DFT results

Within r2SCAN+rVV10, Cs₄Ga₂Se₅ (P1̄, triclinic) is found to have a G of 7 GPa and a tensile modulus of 18 GPa.